Computed values

HSE06 run on monoclinic Y3O3ICl2 (space group C2/m) finished: calculated E_g^dir = 5.57 eV
HSE06 run on monoclinic HfSiP2N6 (space group C2/c) finished: calculated E_g^dir = 4.20 eV